DFT results

| crystal | theory | remark | work of separation of the perfect crystal along the grain boundary planes [J m-2] |
|---|---|---|---|
| β-Sn STGB with boundary plane (201) and tilt axis [010] | r²SCAN | not checked against measurements | 0.94 |